The reaction Si3H8(g) → SiH(SiH3)2* + H* (dissociative adsorption) at the two atoms of one dimer (bare Ge and bare Ge) on clean Ge(001)-2×1 (2.56 nm² cell) was studied in transition-state theory on r²SCAN+rVV10 (remark: this method missed its lab check on barriers), where its log10 of the rate of crossing the barrier in s⁻¹ (from the gas at 1 Torr, per free site, 300 °C) equals 2.2, its log10 of the rate of crossing the barrier in s⁻¹ (from the gas at 1 Torr, per free site, 400 °C) equals 1.9, its log10 of the rate of crossing the barrier in s⁻¹ (from the gas at 1 Torr, per free site, 500 °C) equals 1.6, its log10 of the rate constant of crossing the barrier in s⁻¹ (from the adsorbed state, 300 °C) equals 8.3, its log10 of the rate constant of crossing the barrier in s⁻¹ (from the adsorbed state, 400 °C) equals 8.9 and its log10 of the rate constant of crossing the barrier in s⁻¹ (from the adsorbed state, 500 °C) equals 9.3.
Within transition-state theory on r²SCAN+rVV10, the etch step H2O2(g) → H2O (near the surface, with no covalent bond to it) + O (on the site's neighbour Si and a further Ge), with the surface's Si-Ge parted (the first reaction of H2O2 near the Si-Si back bond of (*Ge)(*GeH)(*Si)SiH) on H-terminated Si₀.₅Ge₀.₅(100)-(2×1) with one H per dimer atom (at a site with one Si that starts bonded to Si at 2.36, Si at 2.36, Si at 2.39 and Ge at 2.41 Å, 1.22 nm² cell) (remark: this method missed its lab check on barriers; another bond may react more easily; one random arrangement of the alloy) is found to have a log10 of the rate of crossing the barrier in s⁻¹ (from the gas at 1 Torr, per free site, 25 °C) of -3.8, a log10 of the rate of crossing the barrier in s⁻¹ (from the gas at 1 Torr, per free site, 250 °C) of -0.9, a log10 of the rate of crossing the barrier in s⁻¹ (from the gas at 1 Torr, per free site, 600 °C) of 0.8, a log10 of the rate constant of crossing the barrier in s⁻¹ (from the adsorbed state, 25 °C) of 1.5, a log10 of the rate constant of crossing the barrier in s⁻¹ (from the adsorbed state, 250 °C) of 6.3 and a log10 of the rate constant of crossing the barrier in s⁻¹ (from the adsorbed state, 600 °C) of 8.8.
Within transition-state theory on RPBE//r²SCAN+rVV10, the etch step (*Si)2(*SiH)SiH + HCl(g) → (*Si)2(*SiH)SiCl + H2(g) (HCl replacing H) on Si(100)-(2×1), with one H on each dimer atom (1.18 nm² cell) (remark: r2SCAN+rVV10 missed its lab check on barriers) is found to have a log10 of the rate of crossing the barrier in s⁻¹ (from the gas at 1 Torr, per free site, 25 °C) of -22.9, a log10 of the rate of crossing the barrier in s⁻¹ (from the gas at 1 Torr, per free site, 250 °C) of -11.6 and a log10 of the rate of crossing the barrier in s⁻¹ (from the gas at 1 Torr, per free site, 600 °C) of -5.5.
Within transition-state theory on ωB97M-V//r²SCAN+rVV10, the reaction O-SiMe3* + SiCl4 → O-SiCl3* + SiMe3Cl (inhibitor's displacement; following O-H* + SiMe3(NMe2) → O-SiMe3* + HNMe2; the grafted Si is bonded to one O of the surface) on hydroxylated α-cristobalite SiO₂(101) with 4.9 single silanols per nm² (surface supercell of 1.63 nm²) (remark: not checked against measurements) is found to have a log10 of the rate of crossing the barrier in s⁻¹ (from the gas at 1 Torr, per free site, 100 °C) of -32.1, a log10 of the rate of crossing the barrier in s⁻¹ (from the gas at 1 Torr, per free site, 200 °C) of -25.4, a log10 of the rate of crossing the barrier in s⁻¹ (from the gas at 1 Torr, per free site, 300 °C) of -21.1, a log10 of the rate of crossing the barrier in s⁻¹ (from the gas at 1 Torr, per free site, 400 °C) of -18.0, a log10 of the rate constant of crossing the barrier in s⁻¹ (from the adsorbed state, 100 °C) of -26.8 and a log10 of the rate constant of crossing the barrier in s⁻¹ (from the adsorbed state, 200 °C) of -19.0.
Within transition-state theory on ωB97M-V//r²SCAN+rVV10, the reaction O-Hf(NMe2)3* + H2O → O-Hf(NMe2)2(OH)* + HNMe2 (co-reactant's ligand exchange; following O-H* + Hf(NMe2)4 → O-Hf(NMe2)3* + HNMe2; the grafted Hf is bonded to two O of the surface) on hydroxylated m-HfO₂(-111) (2.3 terminal OH nm⁻², 2.3 bridging OH nm⁻²) (surface supercell of 1.31 nm²) (remark: r2SCAN+rVV10 missed its lab check on barriers; the barrier may be largely the molecule's release from another site) is found to have a log10 of the rate of crossing the barrier in s⁻¹ (from the gas at 1 Torr, per free site, 300 °C) of 0.1, a log10 of the rate of crossing the barrier in s⁻¹ (from the gas at 1 Torr, per free site, 400 °C) of 0.4, a log10 of the rate constant of crossing the barrier in s⁻¹ (from the adsorbed state, 100 °C) of -6.7, a log10 of the rate constant of crossing the barrier in s⁻¹ (from the adsorbed state, 200 °C) of -2.5, a log10 of the rate constant of crossing the barrier in s⁻¹ (from the adsorbed state, 300 °C) of 0.2 and a log10 of the rate constant of crossing the barrier in s⁻¹ (from the adsorbed state, 400 °C) of 2.1.
Within transition-state theory on HSE06-D3(BJ)//r²SCAN+rVV10, the etch step (*NH)2(*O)Si(OH) + H2O(g) → (*NH)(*O)Si(OH)2 + *NH2 (H2O breaking the Si-N back bond) on a-Si₂N₂O (1.7 NH₂ nm⁻², 3.4 OH nm⁻², 3.4 NH nm⁻²) (Si site with initial bond lengths Si-O 1.62, 1.66 Å and Si-N 1.70, 1.73 Å, breaking the 1.73 Å bond, 1.18 nm² cell) (remark: r2SCAN+rVV10 missed its lab check on barriers; its edge-sharing tetrahedra may be unusually reactive; one patch of a glass that a learned potential made; one site of one small amorphous model; the surface is metastable, as it has a lower form) is found to have a log10 of the rate of crossing the barrier in s⁻¹ (from the gas at 1 Torr, per free site, 250 °C) of -6.7, a log10 of the rate of crossing the barrier in s⁻¹ (from the gas at 1 Torr, per free site, 600 °C) of -3.4, a log10 of the rate constant of crossing the barrier in s⁻¹ (from the adsorbed state, 25 °C) of -13.3, a log10 of the rate constant of crossing the barrier in s⁻¹ (from the adsorbed state, 250 °C) of -2.5 and a log10 of the rate constant of crossing the barrier in s⁻¹ (from the adsorbed state, 600 °C) of 3.2.
The etch step (*N)3SiF + H2O(g) → (*N)2SiF(OH) + *NH (H2O breaking the Si-N back bond) on amorphous Si₃N₄ surface with 4.3 F/nm² and 4.3 NH/nm² (Si center, neighbors before reaction F (1.58 Å), N (1.73 Å), N (1.77 Å) and N (1.80 Å), scission of the 1.80 Å bond, 1.16 nm² cell) was studied in transition-state theory on RPBE//r²SCAN+rVV10 (remark: r2SCAN+rVV10 missed its lab check on barriers; a higher saddle may lie on the way; its edge-sharing tetrahedra may be unusually reactive; one patch of a glass that a learned potential made; one site of one small amorphous model; the surface is metastable, as it has a lower form), where its log10 of the rate of crossing the barrier in s⁻¹ (from the gas at 1 Torr, per free site, 25 °C) equals -12.8, its log10 of the rate of crossing the barrier in s⁻¹ (from the gas at 1 Torr, per free site, 250 °C) equals -6.8, its log10 of the rate of crossing the barrier in s⁻¹ (from the gas at 1 Torr, per free site, 600 °C) equals -3.5 and its log10 of the rate constant of crossing the barrier in s⁻¹ (from the adsorbed state, 25 °C) equals -4.6.
Within transition-state theory on RPBE//r²SCAN+rVV10, the etch step *AlCl + HCl(g) → *AlCl-Cl + H (on 1 O) (HCl splitting its H-Cl bond; once the site has reacted with 1 HCl) on α-Al₂O₃ (0001), clean surface (cell area 1.37 nm²) (remark: not checked against measurements; a barrierless path may exist) is found to have a log10 of the rate of crossing the barrier in s⁻¹ (from the gas at 1 Torr, per free site, 250 °C) of -2.0, a log10 of the rate of crossing the barrier in s⁻¹ (from the gas at 1 Torr, per free site, 600 °C) of -0.2, a log10 of the rate constant of crossing the barrier in s⁻¹ (from the adsorbed state, 25 °C) of -2.2, a log10 of the rate constant of crossing the barrier in s⁻¹ (from the adsorbed state, 250 °C) of 4.0 and a log10 of the rate constant of crossing the barrier in s⁻¹ (from the adsorbed state, 600 °C) of 7.3.
The reaction SiCl2(g) + H* → SiHCl2* (insertion in a surface bond) at a surface Si atom on H-covered Si(001)-2×1, with one P atom just under the site (2.36 nm² cell) was studied in transition-state theory on HSE06-D3(BJ)//r²SCAN+rVV10 (remark: not checked against measurements; a barrierless path may exist; its electronic state is in doubt; other bonds change too), where its log10 of the rate of crossing the barrier in s⁻¹ (from the gas at 1 Torr, per free site, 600 °C) equals 4.5, its log10 of the rate of crossing the barrier in s⁻¹ (from the gas at 1 Torr, per free site, 800 °C) equals 4.0 and its log10 of the rate of crossing the barrier in s⁻¹ (from the gas at 1 Torr, per free site, 1000 °C) equals 3.8.
The reaction Si2H6(g) → SiH3* + SiH3* (dissociative adsorption) at the two atoms of one dimer (bare Si and bare Si) on Si(001) 2×1 surface, H-terminated away from the reaction site, with one As atom immediately beneath the site (surface supercell of 2.36 nm²) was studied in transition-state theory on HSE06-D3(BJ)//r²SCAN+rVV10 (remark: r2SCAN+rVV10 missed its lab check on barriers; a lower path may exist), where its log10 of the rate of crossing the barrier in s⁻¹ (from the gas at 1 Torr, per free site, 400 °C) equals -3.9, its log10 of the rate of crossing the barrier in s⁻¹ (from the gas at 1 Torr, per free site, 600 °C) equals -2.4, its log10 of the rate of crossing the barrier in s⁻¹ (from the gas at 1 Torr, per free site, 800 °C) equals -1.4, its log10 of the rate of crossing the barrier in s⁻¹ (from the gas at 1 Torr, per free site, 1000 °C) equals -0.7, its log10 of the rate constant of crossing the barrier in s⁻¹ (from the adsorbed state, 400 °C) equals 2.1 and its log10 of the rate constant of crossing the barrier in s⁻¹ (from the adsorbed state, 600 °C) equals 4.5.
The reaction GeH4(g) → GeH3* + H* (dissociative adsorption; GeH3 goes to the Sn atom and H to the Ge atom) at neighbouring atoms of two dimers in one row (bare Ge and bare Sn) on clean Ge(001)-(2×1) surface (surface supercell of 2.56 nm²) was studied in transition-state theory on HSE06-D3(BJ)//r²SCAN+rVV10 (remark: r2SCAN+rVV10 missed its lab check on barriers), where its log10 of the rate of crossing the barrier in s⁻¹ (from the gas at 1 Torr, per free site, 300 °C) equals -0.4, its log10 of the rate of crossing the barrier in s⁻¹ (from the gas at 1 Torr, per free site, 400 °C) equals 0.1, its log10 of the rate of crossing the barrier in s⁻¹ (from the gas at 1 Torr, per free site, 500 °C) equals 0.5, its log10 of the rate constant of crossing the barrier in s⁻¹ (from the adsorbed state, 300 °C) equals 5.1, its log10 of the rate constant of crossing the barrier in s⁻¹ (from the adsorbed state, 400 °C) equals 6.1 and its log10 of the rate constant of crossing the barrier in s⁻¹ (from the adsorbed state, 500 °C) equals 6.9.
The reaction SiH4(g) + H* → SiH3* + H2(g) (exchange with a surface group; the molecule's H atom bonds to the surface group's H atom, and the rest of the molecule stays on the surface) at a surface P atom on H-covered In0.5Ga0.5P(001)-2×2 (one H on each dimer, 1.28 nm² cell) was studied in transition-state theory on HSE06-D3(BJ)//r²SCAN+rVV10 (remark: not checked against measurements; one random arrangement of the alloy), where its log10 of the rate of crossing the barrier in s⁻¹ (from the gas at 1 Torr, per free site, 400 °C) equals -7.1, its log10 of the rate of crossing the barrier in s⁻¹ (from the gas at 1 Torr, per free site, 550 °C) equals -5.3, its log10 of the rate of crossing the barrier in s⁻¹ (from the gas at 1 Torr, per free site, 700 °C) equals -4.1, its log10 of the rate constant of crossing the barrier in s⁻¹ (from the adsorbed state, 400 °C) equals -1.0, its log10 of the rate constant of crossing the barrier in s⁻¹ (from the adsorbed state, 550 °C) equals 1.2 and its log10 of the rate constant of crossing the barrier in s⁻¹ (from the adsorbed state, 700 °C) equals 2.7.